Calculated properties

HSEsol gives a (110) thin film of strontium technetium oxide SrTcO<sub>3</sub> (≈10-Å-thick layer, indices in the ordered crystal's lattice basis) a calculated E<sub>g</sub> of 1.6 eV.
PBEsol gives a (10-10)-oriented surface of MgAu<sub>4</sub>Zn<sub>2</sub>Al intermetallic (R-3m, #166) (d<sub>slab</sub> = 6.5 Å) an electron work function of 4.4 eV.
optB88-vdW predicts that Hf<sub>2</sub>Pd<sub>2</sub>Au intermetallic (Cmcm, #63) (remark: doubtful: it includes the strain energy of another functional's geometry) has a formation energy per atom of -0.7 eV per atom.
PBEsol gives the (11-20) surface of InGa3N2As2 (P3m1) (9.1 Å film) (remark: doubtful: the gap is so narrow that the bands may be crossed or inverted) a calculated E<sub>g</sub> of 0.1 eV.
r2SCAN predicts that a neutral vacant O site (next to 1 Ge) in GeMg<sub>2</sub>O<sub>8</sub>Sn<sub>2</sub> (C2/m, #12) (simulation box of 26 atoms) has a calculated largest energy gap near the Fermi level of 1.767 eV and a calculated occupied-unoccupied gap of 1.767 eV.
PBEsol gives Cs<sub>3</sub>H<sub>3</sub>KNa<sub>2</sub>P<sub>3</sub> (R3, #146) a cell volume per atom of 28 Å³ per atom.
optB88-vdW predicts that a (10-10)-oriented surface of SrMgAl<sub>4</sub> intermetallic (P6/mmm, #191) (d<sub>slab</sub> = 16.1 Å) has a density of states within about 0.2 eV of the Fermi energy of 0.580 states/eV per atom.
r²SCAN+SOC gives a (010)-oriented surface of ordered CdS<sub>0.25</sub>Se<sub>0.75</sub> (C2/m, #12) (d<sub>slab</sub> = 7.9 Å) an EA of 4.8 eV.
PBEsol+D3(BJ) gives a neutral As vacancy (site 1 of 2) in Ga6AlP5As2 (Cm) (42-atom cell) a net magnetic moment of the simulation cell (spin only) of 0.995 μB and a largest on-site spin moment of 0.143 μB.
r²SCAN+rVV10 gives a (11-20)-oriented surface of NiCuAl<sub>3</sub> intermetallic (R3m, #160) (d<sub>slab</sub> = 5.5 Å) (remark: doubtful) a density of states within about 0.2 eV of the Fermi energy of 0.414 states/eV per atom.
HSE06 gives a Ti substitutional on Hf (site 2 of 2) in hafnium tantalum vanadium carbide Hf<sub>2</sub>Ta<sub>3</sub>VC<sub>6</sub> (P3m1, #156) (on 1 of 8 sublattice sites) (remark: doubtful: it includes the strain energy of another functional's geometry) an energy of substitution of -0.1 eV.
BLYP gives VIr<sub>3</sub> intermetallic (P6<sub>3</sub>/mmc, #194) (remark: doubtful: it includes the strain energy of another functional's geometry) a formation energy per atom of -0.5 eV per atom.
PBEsol gives AlBe<sub>2</sub>GaN<sub>6</sub>Si<sub>2</sub> (P1, #1) a conduction-band effective mass of 0.38 mₑ.
PBEsol predicts that a neutral Pd antisite on the Nb site in TiNbPdZn intermetallic (P4mm, #99) (32-atom supercell, referenced to the pure elements) has a defect formation enthalpy ΔH<sub>f</sub> of -0.5 eV.
r²SCAN+SOC predicts that the hafnium zinc aluminum nitride Hf<sub>4</sub>ZnAlN<sub>2</sub> (P-6m2, #187) has a density of states within about 0.4 eV of the Fermi energy of 0.295 states/eV per atom.
HSE06+D3 predicts that AgBSe2 (P-1) has a calculated E<sub>g</sub> of 1.9 eV.
GW (G₀W₀@r²SCAN) gives gallium orthoniobate (GaNbO<sub>4</sub>) (I4<sub>1</sub>md, #109) a calculated largest energy gap near the Fermi level of 3.433 eV and a calculated occupied-unoccupied gap of 3.433 eV.
r2SCAN predicts that a (101)-oriented surface of Mg<sub>4</sub>IrCu intermetallic (P4/mmm, #123) (d<sub>slab</sub> = 9.1 Å) has an average nearest-neighbour interatomic distance of 2.647 Å, a slab thickness between the outermost nuclei of 8.976 Å and a shortest nearest-neighbor distance of 2.526 Å.
SevenNet-l3i5 (machine-learned potential) gives Ni substituting for Pt in Sr2PtPd3 (R-3m) (1 in 4) an energy of substitution of 1.3 eV.
EAM (force field) gives a (100)-oriented surface of TiCu<sub>2</sub> intermetallic (Cmcm, #63) (d<sub>slab</sub> = 3.9 Å) (remark: doubtful) a specific surface energy of 1.6 J m-2.
optB88-vdW predicts that a (001)-oriented surface of tetragonal iron disilicide (d<sub>slab</sub> = 10.2 Å) has a density of states within about 0.2 eV of the Fermi energy of 0.492 states/eV per atom.
rev-vdW-DF2 gives a (0001)-oriented surface of PdCu<sub>3</sub>Ga<sub>3</sub> intermetallic (P6<sub>3</sub>/m, #176) (d<sub>slab</sub> = 10.4 Å) a density of states within about 0.2 eV of the Fermi energy of 0.396 states/eV per atom.
LDA predicts that a sheet of ZrBrCl (P21/m) (1 layer) has a calculated E<sub>g</sub> of 0.5 eV.
r2SCAN predicts that ILiNi<sub>2</sub>O<sub>6</sub> (R3, #146) has a largest on-site spin moment of 1.575 μB.
r²SCAN+D3(BJ)-ATM gives a neutral B vacancy in InAl2BP4 (R3m) (32-atom cell, from the pure elements) a defect formation enthalpy ΔH<sub>f</sub> of 1.3 eV.
BEEF-vdW predicts that a neutral Sb antisite on the Ga site (next to 3 As and 3 Sb) in As<sub>2</sub>Ga<sub>3</sub>In<sub>4</sub>Sb<sub>5</sub> (P1, #1) (simulation box of 28 atoms) has a density of states within about 0.4 eV of the Fermi energy of 0.500 states/eV per atom.
MS2 gives ordered Mo<sub>2.5</sub>W<sub>0.5</sub>Si (P-4m2, #115) a cell volume per atom of 15 Å³ per atom.
r²SCAN+rVV10 gives a 2D sheet of plumbous iodide (PbI<sub>2</sub>) (P3m1, #156) (layer count 3) an average nearest-neighbour interatomic distance of 3.237 Å, a vertical height h between the lowest and highest atoms of 17.89 Å and an average spacing between adjacent layers of 7.060 Å.
PBEsol gives a (11-20) thin film of SrCu<sub>3</sub> intermetallic (approx. thickness 10 Å, Zn instead of the outermost Cu) an electron work function of 3.4 eV.
r²SCAN+rVV10 gives a Sn substitutional on As in AsIn<sub>6</sub>Sb<sub>5</sub> (C2, #5) (on 1 of 4 sublattice sites) a calculated occupied-unoccupied gap of 0.000 eV.
LDA gives a (010)-oriented surface of Rh<sub>4</sub>NiZn intermetallic (C2/m, #12) (d<sub>slab</sub> = 3.9 Å) an electron work function of 4.5 eV.
r²SCAN+D3(BJ) predicts that a Te substitutional on Sn in 4H-stannic sulfide (on 1 of 18 sublattice sites) has an a-axis lattice constant of 3.668 Å, a cell parameter along the c axis of 11.92 Å, a ⟨d⟩ from the doped site to its 6 NNs of 2.656 Å and a volumetric strain based on volume per atom of 0.474 %.